First-principles data

trigonal InAlPSb in P3m1, -1% biaxial strain in the (11-20) plane by rev-vdW-DF2 → volume per atom 27.6 A^3/atom
SrMgSeTe in R3m by DFT (PBE) → lowest optical phonon frequency at Γ (imaginary shown as negative) 82.35 cm⁻¹
monoclinic hafnium titanate in Pc, +1.2% uniaxial strain along [010] by MACE-MPA-0 (machine-learned potential) → strain energy 1.004 meV/atom, longitudinal stress in uniaxial tension (+) or compression (−) 2.410 GPa
B1 aluminium nitride, at 3 GPa by DFT (PBE) → low-frequency dielectric constant 18.9 [expt.: AlN (P63mc) at ambient pressure: static permittivity = 9.1 (zero frequency)]